Relaxed structures from a DFT study of As on Si's site at the Frank partial of vacancy type in Si (Fd-3m)

They can include metastable forms and reference structures, such as a clean host or a free molecule. Learned potentials proposed many of the starting structures, and made any amorphous part.

The defect in the dipole's cell (AsSi615, charge +1), relaxed in r2SCAN:
616
Lattice="21.269 -20.057 -2.2998 19.0102 20.057 1.6686 0 0 15.3992" pbc="T T T"
Si 31.86 -7.045 -0.557
Si 34.037 -6.041 -0.59
Si 34.049 -3.646 -0.614
Si 29.59 -3.133 -0.612
Si 36.283 -2.785 -0.624
Si 23.001 -13.381 -0.362
Si 23.031 -11.028 -0.366
Si 29.715 -10.59 -0.447
Si 25.259 -10.154 -0.395
Si 25.291 -7.794 -0.394
Si 20.737 -7.298 -0.357
Si 27.481 -6.787 -0.434
Si 20.728 -4.991 -0.351
Si 27.509 -4.409 -0.419
Si 22.928 -4.214 -0.36
Si 18.591 -1.138 -0.364
Si 18.443 -17.275 -0.34
Si 20.716 -16.522 -0.347
Si 20.745 -14.171 -0.342
Si 16.188 -13.324 -0.304
Si 16.202 -10.962 -0.295
Si 18.483 -10.342 -0.33
Si 18.498 -8.023 -0.336
Si 14.021 -6.884 -0.294
Si 14.036 -4.55 -0.329
Si 16.341 -4.172 -0.344
Si 22.749 -1.935 -0.288
Si 11.764 -9.719 -0.197
Si 11.732 -7.331 -0.165
Si 24.856 -1.113 -0.212
Si 7.369 -6.053 -0.086
Si 24.831 1.153 -0.115
Si 7.397 -3.635 -0.045
Si 9.666 -2.886 -0.048
Si 2.823 -0.378 0.042
Si 27.109 1.383 0.043
Si 7.314 0.44 0.129
Si 9.549 -0.347 0.24
Si 30.735 0.363 1.079
Si 32.97 -0.424 1.191
Si 30.734 -3.88 1.319
Si 32.914 -2.86 1.307
Si 13.176 -1.369 1.277
Si 39.707 -0.376 1.303
Si 37.46 0.397 1.278
Si 30.721 -6.311 1.369
Si 15.454 -1.139 1.435
Si 30.622 2.903 1.368
Si 32.89 3.653 1.364
Si 32.924 6.072 1.405
Si 26.373 -13.251 1.537
Si 26.4 -10.874 1.525
Si 28.579 -9.872 1.484
Si 28.615 -7.482 1.479
Si 24.125 -7.134 1.538
Si 26.311 -3.855 1.53
Si 15.426 1.127 1.532
Si 28.559 7.346 1.484
Si 28.527 9.734 1.515
Si 21.866 -17.284 1.575
Si 24.124 -16.486 1.568
Si 17.323 -14.125 1.613
Si 24.145 -14.122 1.56
Si 19.6 -13.422 1.588
Si 19.626 -11.083 1.59
Si 21.88 -10.313 1.564
Si 15.112 -10.098 1.638
Si 21.898 -7.981 1.563
Si 15.108 -7.754 1.625
Si 17.397 -7.244 1.592
Si 17.417 -4.946 1.582
Si 24.122 -4.807 1.555
Si 19.635 -4.227 1.577
Si 12.968 -3.657 1.594
Si 19.603 -1.922 1.57
Si 21.745 -1.15 1.633
Si 17.535 1.946 1.607
Si 26.252 4.562 1.649
Si 26.271 6.896 1.612
Si 21.833 10.329 1.592
Si 24.105 10.986 1.619
Si 24.104 13.346 1.616
Si 19.53 14.188 1.646
Si 12.839 -10.651 1.71
Si 26.065 -1.569 1.717
Si 21.694 1.15 1.684
Si 17.354 4.225 1.679
Si 23.947 4.184 1.662
Si 12.773 4.423 1.739
Si 19.556 4.997 1.671
Si 19.542 7.304 1.668
Si 14.99 7.807 1.712
Si 21.783 8.015 1.662
Si 15.018 10.166 1.717
Si 17.246 11.055 1.666
Si 17.274 13.404 1.682
Si 19.57 16.543 1.671
Si 21.843 17.295 1.658
Si 8.42 -7 1.823
Si 10.663 -6.371 1.785
Si 10.664 -3.952 1.835
Si 23.835 1.914 1.789
Si 12.799 6.801 1.754
Si 10.566 10.606 1.767
Si 3.978 -3.547 1.91
Si 6.253 -2.804 1.898
Si 3.998 2.804 1.943
Si 10.691 3.148 1.932
Si 6.233 3.664 1.935
Si 6.243 6.059 1.909
Si 8.42 7.061 1.877
Si 6.197 -0.389 2.028
Si 27.681 0.134 2.025
Si 3.962 0.409 1.979
Si 10.566 0.681 2.222
Si 29.718 -0.666 2.948
Si 12.603 -0.12 3.144
Si 34.085 0.405 3.141
Si 34.049 -3.646 3.236
Si 29.59 -3.133 3.238
Si 36.283 -2.785 3.228
Si 36.321 -0.391 3.191
Si 31.86 -7.045 3.293
Si 34.037 -6.041 3.262
Si 34.034 2.819 3.272
Si 36.304 3.568 3.261
Si 29.624 3.968 3.335
Si 31.871 7.018 3.347
Si 29.715 -10.59 3.403
Si 27.481 -6.787 3.416
Si 27.509 -4.409 3.431
Si 16.449 -1.902 3.38
Si 29.628 6.387 3.384
Si 18.444 -17.276 3.51
Si 20.716 -16.522 3.503
Si 20.745 -14.171 3.508
Si 23.001 -13.381 3.488
Si 16.188 -13.324 3.546
Si 23.031 -11.028 3.484
Si 18.483 -10.342 3.52
Si 25.259 -10.154 3.455
Si 18.498 -8.023 3.513
Si 25.291 -7.794 3.456
Si 20.737 -7.298 3.493
Si 20.728 -4.991 3.499
Si 14.036 -4.55 3.521
Si 16.341 -4.172 3.506
Si 22.928 -4.214 3.49
Si 18.591 -1.138 3.486
Si 18.538 1.162 3.537
Si 14.219 1.583 3.452
Si 25.186 7.763 3.544
Si 25.185 10.106 3.532
Si 27.456 10.668 3.459
Si 16.202 -10.962 3.555
Si 14.021 -6.884 3.556
Si 22.749 -1.935 3.562
Si 24.857 -1.113 3.638
Si 20.681 1.931 3.6
Si 27.321 3.67 3.576
Si 13.97 3.869 3.639
Si 20.65 4.237 3.593
Si 16.161 4.817 3.615
Si 22.868 4.952 3.588
Si 16.15 7.146 3.631
Si 22.899 7.25 3.578
Si 18.39 7.971 3.606
Si 18.334 10.301 3.606
Si 13.879 10.893 3.645
As 20.657 11.092 3.579
Si 13.905 13.269 3.633
Si 20.688 13.494 3.582
Si 16.13 14.144 3.61
Si 22.983 14.141 3.557
Si 16.157 16.507 3.602
Si 18.415 17.303 3.595
Si 11.764 -9.719 3.653
Si 11.732 -7.331 3.685
Si 24.831 1.153 3.735
Si 11.666 7.497 3.691
Si 11.7 9.887 3.686
Si 7.37 -6.053 3.765
Si 7.397 -3.634 3.807
Si 9.666 -2.886 3.801
Si 9.56 6.327 3.801
Si 2.823 -0.378 3.892
Si 0.576 0.395 3.867
Si 27.109 1.383 3.893
Si 7.367 2.877 3.862
Si 9.548 3.895 3.851
Si 7.314 0.44 3.979
Si 9.549 -0.347 4.09
Si 30.735 0.363 4.929
Si 32.97 -0.424 5.041
Si 13.176 -1.369 5.127
Si 37.461 0.396 5.128
Si 30.721 -6.311 5.219
Si 30.734 -3.88 5.169
Si 32.914 -2.861 5.158
Si 39.708 -0.378 5.151
Si 30.622 2.902 5.218
Si 32.89 3.653 5.214
Si 28.579 -9.872 5.334
Si 28.615 -7.482 5.329
Si 15.454 -1.139 5.285
Si 32.924 6.072 5.255
Si 28.559 7.346 5.334
Si 21.866 -17.285 5.425
Si 24.123 -16.486 5.418
Si 24.145 -14.123 5.41
Si 19.6 -13.422 5.438
Si 26.373 -13.251 5.386
Si 19.626 -11.083 5.44
Si 26.4 -10.874 5.375
Si 21.88 -10.313 5.414
Si 21.898 -7.981 5.413
Si 17.397 -7.244 5.441
Si 24.125 -7.134 5.388
Si 17.417 -4.946 5.432
Si 24.122 -4.807 5.405
Si 19.635 -4.227 5.427
Si 26.311 -3.855 5.38
Si 12.967 -3.657 5.444
Si 19.603 -1.922 5.42
Si 15.426 1.127 5.382
Si 28.527 9.734 5.367
Si 17.323 -14.125 5.463
Si 15.111 -10.098 5.488
Si 15.108 -7.754 5.475
Si 21.745 -1.15 5.483
Si 21.693 1.15 5.534
Si 17.535 1.946 5.457
Si 17.354 4.225 5.531
Si 23.947 4.184 5.514
Si 26.252 4.562 5.499
Si 19.556 4.997 5.521
Si 26.271 6.896 5.465
Si 19.543 7.304 5.535
Si 21.783 8.016 5.501
Si 24.103 10.987 5.459
Si 24.104 13.346 5.481
Si 17.274 13.404 5.531
Si 19.53 14.187 5.527
Si 19.57 16.543 5.514
Si 21.843 17.295 5.512
Si 12.838 -10.651 5.56
Si 10.662 -6.372 5.635
Si 26.065 -1.569 5.568
Si 23.835 1.914 5.639
Si 12.773 4.423 5.589
Si 12.799 6.801 5.603
Si 14.99 7.807 5.566
Si 15.017 10.166 5.562
Si 21.833 10.332 5.553
Si 10.565 10.606 5.617
Si 17.245 11.054 5.555
Si 8.418 -7.001 5.674
Si 10.663 -3.952 5.685
Si 6.253 -2.8 5.749
Si 8.42 7.061 5.727
Si 3.983 -3.548 5.761
Si 3.962 0.409 5.829
Si 3.998 2.804 5.793
Si 10.691 3.148 5.782
Si 6.233 3.664 5.784
Si 6.243 6.059 5.759
Si 6.199 -0.387 5.879
Si 27.681 0.134 5.876
Si 10.566 0.681 6.072
Si 29.718 -0.667 6.798
Si 36.322 -0.392 7.041
Si 12.603 -0.12 6.994
Si 34.085 0.405 6.991
Si 31.861 -7.046 7.142
Si 34.038 -6.042 7.111
Si 34.05 -3.647 7.085
Si 29.59 -3.133 7.088
Si 36.284 -2.785 7.077
Si 34.034 2.819 7.121
Si 36.304 3.568 7.11
Si 16.449 -1.902 7.23
Si 29.623 3.968 7.184
Si 29.628 6.388 7.234
Si 31.871 7.017 7.197
Si 23.001 -13.381 7.338
Si 23.031 -11.028 7.334
Si 29.716 -10.59 7.252
Si 25.26 -10.154 7.305
Si 25.291 -7.794 7.305
Si 20.737 -7.298 7.343
Si 27.481 -6.787 7.266
Si 20.728 -4.991 7.348
Si 27.51 -4.409 7.281
Si 22.927 -4.214 7.339
Si 18.591 -1.138 7.335
Si 14.218 1.583 7.302
Si 27.45 10.668 7.307
Si 18.443 -17.276 7.36
Si 20.716 -16.522 7.352
Si 20.746 -14.172 7.358
Si 16.188 -13.324 7.396
Si 16.201 -10.962 7.405
Si 18.483 -10.342 7.37
Si 18.498 -8.023 7.363
Si 14.02 -6.884 7.405
Si 14.035 -4.55 7.37
Si 16.34 -4.172 7.356
Si 22.749 -1.935 7.412
Si 18.539 1.162 7.387
Si 20.681 1.933 7.45
Si 27.32 3.671 7.426
Si 20.65 4.239 7.444
Si 22.866 4.959 7.436
Si 22.892 7.259 7.433
Si 25.181 7.767 7.393
Si 25.176 10.111 7.387
Si 20.644 11.108 7.443
Si 20.691 13.445 7.439
Si 22.967 14.146 7.412
Si 18.417 17.3 7.445
Si 11.762 -9.719 7.502
Si 11.731 -7.331 7.535
Si 24.856 -1.113 7.488
Si 13.97 3.868 7.489
Si 16.159 4.818 7.466
Si 16.154 7.144 7.483
Si 11.666 7.498 7.541
Si 18.381 7.99 7.462
Si 11.703 9.887 7.535
Si 18.399 10.321 7.464
Si 13.882 10.891 7.497
Si 13.908 13.268 7.483
Si 16.134 14.142 7.464
Si 16.158 16.505 7.452
Si 7.365 -6.053 7.615
Si 24.831 1.153 7.585
Si 7.397 -3.635 7.657
Si 9.665 -2.886 7.651
Si 2.823 -0.378 7.742
Si 0.576 0.394 7.717
Si 27.109 1.383 7.743
Si 7.367 2.878 7.712
Si 9.548 3.896 7.7
Si 9.56 6.327 7.65
Si 7.315 0.441 7.829
Si 9.549 -0.347 7.94
Si 30.735 0.363 8.779
Si 32.97 -0.424 8.89
Si 30.735 -3.88 9.019
Si 32.915 -2.861 9.007
Si 13.176 -1.369 8.977
Si 39.707 -0.377 9.002
Si 37.46 0.397 8.978
Si 30.722 -6.312 9.069
Si 15.454 -1.139 9.134
Si 30.622 2.903 9.068
Si 32.89 3.653 9.064
Si 32.924 6.072 9.105
Si 26.373 -13.251 9.236
Si 26.401 -10.874 9.225
Si 28.58 -9.872 9.184
Si 28.616 -7.482 9.178
Si 24.125 -7.134 9.238
Si 26.311 -3.855 9.23
Si 15.426 1.127 9.231
Si 28.557 7.347 9.184
Si 28.524 9.735 9.216
Si 21.866 -17.285 9.275
Si 24.124 -16.486 9.268
Si 17.323 -14.124 9.312
Si 24.145 -14.123 9.26
Si 19.6 -13.422 9.288
Si 19.626 -11.083 9.29
Si 21.88 -10.313 9.264
Si 15.11 -10.098 9.337
Si 21.898 -7.981 9.263
Si 15.108 -7.753 9.325
Si 17.397 -7.244 9.291
Si 17.417 -4.946 9.281
Si 24.122 -4.806 9.254
Si 19.635 -4.227 9.277
Si 12.967 -3.657 9.294
Si 19.603 -1.922 9.27
Si 21.745 -1.15 9.333
Si 17.534 1.947 9.307
Si 26.25 4.564 9.348
Si 26.268 6.898 9.314
Si 24.087 10.98 9.317
Si 24.102 13.342 9.326
Si 12.837 -10.651 9.41
Si 26.064 -1.568 9.418
Si 21.693 1.15 9.384
Si 17.355 4.226 9.38
Si 23.945 4.187 9.363
Si 12.772 4.423 9.439
Si 19.555 5.002 9.372
Si 19.547 7.308 9.379
Si 14.989 7.808 9.415
Si 21.785 8.036 9.357
Si 15.022 10.168 9.415
Si 21.809 10.353 9.352
Si 17.248 11.046 9.39
Si 17.281 13.398 9.383
Si 19.535 14.191 9.366
Si 19.569 16.541 9.368
Si 21.842 17.295 9.361
Si 8.418 -7.001 9.522
Si 10.662 -6.371 9.485
Si 10.663 -3.952 9.534
Si 23.834 1.917 9.488
Si 12.799 6.801 9.453
Si 10.567 10.606 9.467
Si 3.983 -3.55 9.609
Si 6.253 -2.801 9.598
Si 3.998 2.804 9.643
Si 10.692 3.148 9.632
Si 6.233 3.664 9.634
Si 6.243 6.059 9.609
Si 8.42 7.061 9.577
Si 6.199 -0.387 9.728
Si 27.681 0.134 9.726
Si 3.962 0.41 9.678
Si 10.566 0.682 9.922
Si 29.718 -0.666 10.647
Si 12.603 -0.12 10.844
Si 34.085 0.405 10.841
Si 34.05 -3.647 10.935
Si 29.59 -3.133 10.937
Si 36.284 -2.785 10.926
Si 36.322 -0.392 10.891
Si 31.861 -7.045 10.993
Si 34.038 -6.042 10.96
Si 34.034 2.819 10.971
Si 36.304 3.568 10.96
Si 29.622 3.969 11.034
Si 31.87 7.018 11.046
Si 29.717 -10.59 11.103
Si 27.481 -6.787 11.116
Si 27.51 -4.409 11.13
Si 16.449 -1.902 11.08
Si 29.627 6.388 11.083
Si 18.444 -17.276 11.21
Si 20.716 -16.522 11.202
Si 20.746 -14.171 11.208
Si 23.001 -13.381 11.188
Si 16.188 -13.324 11.246
Si 23.031 -11.028 11.184
Si 18.483 -10.342 11.22
Si 25.26 -10.154 11.155
Si 18.498 -8.023 11.213
Si 25.291 -7.794 11.155
Si 20.737 -7.298 11.192
Si 20.728 -4.991 11.198
Si 14.035 -4.55 11.22
Si 16.34 -4.172 11.206
Si 22.927 -4.214 11.189
Si 18.591 -1.138 11.185
Si 18.539 1.162 11.236
Si 14.218 1.583 11.151
Si 25.179 7.768 11.244
Si 25.178 10.112 11.231
Si 27.45 10.668 11.159
Si 16.201 -10.962 11.254
Si 14.02 -6.884 11.255
Si 22.749 -1.935 11.262
Si 24.856 -1.111 11.337
Si 20.68 1.933 11.299
Si 27.319 3.672 11.275
Si 13.971 3.868 11.339
Si 20.65 4.239 11.292
Si 16.16 4.819 11.315
Si 22.867 4.959 11.287
Si 16.157 7.146 11.331
Si 22.89 7.257 11.277
Si 18.382 7.994 11.306
Si 18.404 10.326 11.305
Si 13.881 10.891 11.345
Si 20.655 11.101 11.279
Si 13.909 13.267 11.333
Si 20.688 13.439 11.281
Si 16.135 14.141 11.309
Si 22.964 14.144 11.257
Si 16.159 16.504 11.302
Si 18.416 17.303 11.295
Si 11.762 -9.719 11.353
Si 11.731 -7.331 11.384
Si 24.83 1.155 11.435
Si 11.665 7.498 11.39
Si 11.702 9.888 11.385
Si 7.365 -6.054 11.463
Si 7.397 -3.635 11.505
Si 9.666 -2.886 11.501
Si 9.56 6.327 11.5
Si 2.823 -0.378 11.591
Si 0.577 0.394 11.567
Si 27.108 1.384 11.593
Si 7.367 2.878 11.562
Si 9.548 3.896 11.55
Si 7.315 0.441 11.679
Si 9.549 -0.347 11.79
Si 30.735 0.363 12.629
Si 32.97 -0.424 12.74
Si 13.176 -1.369 12.826
Si 37.461 0.396 12.828
Si 30.721 -6.311 12.918
Si 30.734 -3.88 12.869
Si 32.914 -2.861 12.856
Si 39.708 -0.378 12.853
Si 30.621 2.903 12.917
Si 32.89 3.653 12.913
Si 28.579 -9.872 13.033
Si 28.616 -7.482 13.028
Si 15.454 -1.139 12.984
Si 32.924 6.072 12.955
Si 28.557 7.347 13.034
Si 21.866 -17.284 13.124
Si 24.124 -16.486 13.117
Si 24.145 -14.122 13.11
Si 19.599 -13.422 13.137
Si 26.373 -13.251 13.086
Si 19.626 -11.083 13.139
Si 26.4 -10.874 13.074
Si 21.88 -10.313 13.113
Si 21.898 -7.981 13.113
Si 17.397 -7.244 13.141
Si 24.125 -7.134 13.088
Si 17.417 -4.946 13.131
Si 24.122 -4.806 13.104
Si 19.635 -4.227 13.126
Si 26.311 -3.854 13.079
Si 12.967 -3.657 13.143
Si 19.603 -1.921 13.119
Si 15.426 1.127 13.081
Si 28.525 9.735 13.065
Si 17.323 -14.124 13.162
Si 15.111 -10.098 13.187
Si 15.108 -7.753 13.175
Si 21.745 -1.15 13.183
Si 21.693 1.15 13.233
Si 17.534 1.947 13.157
Si 17.355 4.226 13.229
Si 23.945 4.187 13.213
Si 26.25 4.564 13.199
Si 19.555 5.002 13.22
Si 26.268 6.898 13.162
Si 19.547 7.308 13.223
Si 21.784 8.036 13.204
Si 21.809 10.353 13.195
Si 17.248 11.046 13.23
Si 24.087 10.98 13.163
Si 24.102 13.341 13.17
Si 17.281 13.398 13.23
Si 19.535 14.191 13.206
Si 19.569 16.541 13.216
Si 21.842 17.295 13.208
Si 12.838 -10.651 13.259
Si 10.662 -6.371 13.335
Si 26.064 -1.568 13.267
Si 23.834 1.917 13.34
Si 12.772 4.423 13.288
Si 12.799 6.801 13.302
Si 14.989 7.808 13.262
Si 15.022 10.168 13.263
Si 10.567 10.606 13.317
Si 8.419 -7 13.371
Si 10.663 -3.952 13.384
Si 6.253 -2.801 13.447
Si 8.421 7.061 13.427
Si 3.983 -3.548 13.457
Si 3.962 0.409 13.528
Si 3.998 2.804 13.493
Si 10.691 3.148 13.482
Si 6.233 3.664 13.484
Si 6.243 6.059 13.459
Si 6.199 -0.387 13.578
Si 27.68 0.134 13.575
Si 10.566 0.682 13.771
Si 29.718 -0.666 14.497
Si 36.321 -0.391 14.741
Si 12.603 -0.12 14.694
Si 34.085 0.405 14.691
Si 34.034 2.819 14.821
Si 36.304 3.568 14.81
Si 16.449 -1.902 14.93
Si 29.623 3.968 14.884
Si 29.628 6.388 14.933
Si 31.871 7.018 14.896
Si 14.218 1.583 15.001
Si 27.452 10.668 15.01
Si 18.539 1.162 15.086
Si 20.681 1.933 15.149
Si 27.32 3.671 15.124
Si 20.65 4.239 15.14
Si 22.866 4.959 15.139
Si 22.892 7.259 15.122
Si 25.181 7.767 15.094
Si 18.38 7.99 15.15
Si 25.178 10.11 15.075
Si 18.399 10.321 15.146
Si 20.644 11.108 15.115
Si 20.691 13.445 15.124
Si 22.967 14.146 15.101
Si 18.417 17.3 15.144
Si 13.97 3.868 15.188
Si 16.159 4.818 15.163
Si 16.154 7.144 15.178
Si 11.666 7.498 15.24
Si 11.703 9.887 15.236
Si 13.883 10.891 15.193
Si 13.908 13.268 15.183
Si 16.134 14.142 15.154
Si 16.159 16.505 15.152
Si 0.577 0.395 15.417
Si 7.367 2.877 15.412
Si 9.548 3.895 15.4
Si 9.56 6.327 15.35
